Computed values

Calculations on the reaction SiMe3Cl → SiMe3* + Cl* (SiMe3Cl = chlorotrimethylsilane) on bare Mo(110) surface (1.12 nm² cell) with optB88-vdW//r2SCAN+rVV10 (remark: not checked against measurements) yield a ΔE_rxn (separated reactants → adsorbed products, surface annealed) of -2.25 eV.

With r2SCAN+rVV10//rev-vdW-DF2, we obtain for CH2CH(C)C(CCH)CHC* dissociation into CH2CHC(CCH)CHC* and C* on Ru(10-15) (remark: not checked against measurements) a reaction energy with each species adsorbed separately of -1.10 eV.